Computed values

With r2SCAN meta-GGA, we obtain for an In atom (bonded to 5 O; 3.90 Å from the defect) at an O vacancy holding one H (charge -1; as H on metal; the missing O was bonded to 2 In and 1 Ga; nearest metals Ga at 1.9 Å, In at 2.0 Å, In at 2.2 Å, Zn at 3.3 Å and Zn at 3.4 Å) in amorphous InGaZnO4 of low density (4.75 g/cm³) (remark: not checked against measurements; a learned potential made the glass; the structure isn't a minimum in HSE06; metals trap two of the electrons, and in HSE06 such forms are almost never as stable as charge +1; without the cell's charged background, about 0.2 eV higher per unit of positive charge; with the core hole its sign may differ) an initial-state indium 1s core-electron binding energy minus its mean value in the film without defects of 0.17 eV and an initial-state In 1s core-level binding energy shift relative to the same atom in the defect-free structure of 0.19 eV.

With r2SCAN meta-GGA, we obtain for an O atom (bonded to 2 Ga and 1 Zn; 3.03 Å from the defect) at interstitial H (charge -1; as H on metal; nearest metals Zn at 1.7 Å, Zn at 1.8 Å, Zn at 1.9 Å, Ga at 3.1 Å and Ga at 3.5 Å) in amorphous Ga-Zn oxide (Ga:Zn = 2:1) (remark: such values missed their lab check; a learned potential made the glass; usually not the lowest form at this charge; includes a lasting rearrangement of the glass) a ¹⁷O QCC (C_Q) of 6.12 MHz and an EFG tensor asymmetry of 0.41.

With scalar-relativistic CCSD(T), we obtain for the Ar + Sr system (two neutral atoms in free space) (lowest-energy state found, zero impact parameter, as a function of c.m. collision energy) (remark: not checked against measurements; less sure, as one determinant describes the pair poorly) an internuclear separation at closest approach for E = 100 eV of 1.096 angstrom.

With transition-state theory on rev-vdW-DF2 with r2SCAN+rVV10's prefactor, we obtain for a single Cu adatom on bare CoSi2(111), ending in a Si-Co-Si trilayer (remark: the same calculation in r2SCAN+rVV10 missed its lab check on barriers) a jump rate per path along the easiest diffusion direction at 25 °C of 0.0043 s⁻¹, a jump rate per path along the easiest diffusion direction at 100 °C of 5.4 s⁻¹, a jump rate per path along the easiest diffusion direction at 250 °C of 18000 s⁻¹ and a jump rate per path along the easiest diffusion direction at 400 °C of 1.7e+06 s⁻¹.